Compound, Symmetry, Method, Density of electronic states g(E) within roughly 0.2 eV on either side of the Fermi level [states/eV per atom], Mean Fermi velocity ⟨vF⟩ [10⁵ m/s]
TaNbAsP, Imm2, DFT-PBE, 0.161, 3.508